compound & system & method & remark & activation energy Q for diffusion transverse to [100], formation plus migration, at exact stoichiometry and 300 °C [eV] \\
\hline
the Ir adatom on Si-terminated MnP-type IrSi(011) & ideal cut, lowest-energy termination & RPBE & the same calculation in r2SCAN missed its lab check on pure metals' adatoms; the perfect crystal would probably distort at 0 K; the crystal distorts easily, so it may depend on the cell; may not be converged with the cell's size & 2.31 \\